{"formula": "α-Al2O3", "sg": "R-3c", "case": "(V(O)–H(i)) defect complex, charge 0, spin 1/2, about C1 symmetry, nucleus: Al with 5 O at 1.85 to 2.07 Å, 2.72 Å from the atom with the most spin", "xc": "PBEsol on HSE06 geometries", "remark": "this charge is never the stable one", "e²qQ/h of ²⁷Al [MHz]": 4.23, "spin density integrated over the atom's Voronoi cell [electrons]": 0.143}